Computed values

vdW-DF-cx predicts that rock-salt ZrN (space group Fm-3m) has a density of states within about 0.2 eV of the Fermi energy of 0.326 states/eV per atom and an average Fermi velocity of 10.44 10⁵ m/s.
DFT (LDA) predicts that WSnSe<sub>4</sub> (space group P-6m2) has a wavenumber of the lowest-lying optical phonon at the Brillouin zone centre (negative if imaginary) of 26.77 1/cm.